- CaCu2Al, (11-20) slab, t ≈ 10 Å, outermost Al atoms replaced with Si: vdW-DF-cx WF 3.43 eV
- RuAl3 (space group P42/mnm), (001) surface, 9.8 Å film: TM WF 3.95 eV
- monoclinic Ca5Au2 (space group C2/c), (001) facet, 3.8 Å thick film: r2SCAN WF 2.70 eV
- hexagonal Ca2YGa6 (space group P6/mmm), (10-10) facet, 6.3 Å thick film: HSE06 WF 3.93 eV
- WMoIrAg (space group Pmm2), (010) surface, 6.7 Å film: PBEsol WF 5.04 eV
- WMo2O6 (space group P42/mnm), (001) surface, 4.0 Å film: r2SCAN+rVV10 WF 3.36 eV
- rhombohedral CoPtNiSi3 (space group R3m), (11-20) facet, 7.4 Å thick film: r2SCAN (remark: doubtful: the cells may differ in a second way, such as a distortion that only some of them made, so their differences needn't come from the stated change) WF 4.89 eV
- monoclinic IrIn (space group C2/m), (010) facet, 8.9 Å thick film: PBEsol WF 4.70 eV
- tetragonal TiAl8 (space group I4/mmm), (110) facet, 12.2 Å thick film: WC WF 4.16 eV
- Pd3Au3Ga2 (space group P-62m), (10-10) surface, 18.3 Å film: BEEF-vdW WF 4.96 eV
- Pd2AuCuSn4, (10-10) film, about 11 Å thick: HSE06 WF 4.29 eV
- tetragonal RhCo2Ni2Al5 (space group P4/mmm), (110) facet, 4.0 Å thick film: r2SCAN WF 4.72 eV
- Co2Ni7, (11-20) slab, approximately 8 Å thick, {211} in cubic notation, with aluminum replacing the outermost nickel: r2SCAN WF 4.48 eV
- tetragonal NiAu2Zn3 (space group P4/mmm), (101) facet, 8.6 Å thick film: LDA WF 4.70 eV
- MgLaPd (space group P-62m), (10-10) surface, 19.8 Å film: r2SCAN+SOC WF 2.73 eV
- FePd2Cu, (100) slab, t_film ≈ 8 Å, surface ∥ parent {110}_tet, Ni replacing the outermost Cu: r2SCAN WF 4.69 eV
- tetragonal LaYAgAl (space group P4mm), (110) facet, 10.1 Å thick film: LDA WF 3.33 eV
- cubic TiIrZnGa (space group F-43m), (110) facet, 6.5 Å thick film: HISS+SOC (remark: doubtful) WF 4.39 eV
- tetragonal TiCuGeSi (space group P4/nmm), (101) facet, 10.0 Å thick film: LDA WF 5.15 eV
- GdTe3 (space group Cmcm), sheet, 1 layer: r2SCAN+D3(BJ) WF 5.11 eV
- ScAuAg (space group P4/nmm), (100) surface, 7.0 Å film: PBEsol WF 3.78 eV
- CrB-type YGe, (100) facet, 10.6 Å thick film: PBEsol WF 3.79 eV
- trigonal CoAuIn (space group P3m1), (11-20) facet, 8.9 Å thick film: r2SCAN WF 4.45 eV
- orthorhombic TaNb2Mo3 (space group Amm2), (010) facet, 4.8 Å thick film: PBEsol WF 3.84 eV
- Ta2MoFe (space group Fm-3m), (110) surface, 8.8 Å film: PBEsol WF 4.69 eV
- Ca6Pt5Ag (space group Cmmm), (010) surface, 7.3 Å film: r2SCAN (remark: doubtful) WF 3.00 eV
- Y2Au2Pb, (100) film, about 8 Å thick: rev-vdW-DF2 WF 3.78 eV
- orthorhombic LaIrIn2 (space group Cmcm), (001) facet, 4.1 Å thick film: r2SCAN-L WF 3.78 eV
- tetragonal HfZr2Cu (space group P4/mmm), (110) facet, 4.4 Å thick film: HISS WF 4.04 eV
- Ti2VSn, (110) slab, thickness: approx. 12 Å, indexing: ordered cell: HISS (remark: doubtful: a missing or small moment may come from starting with too little spin, or none) WF 4.64 eV
- monoclinic La2PdNiCu (space group P21/m), (010) facet, 6.2 Å thick film: PBEsol WF 3.16 eV
- Au8Ag3 (space group C2/m), (100) surface, 4.4 Å film: HSE06 (remark: doubtful) WF 4.96 eV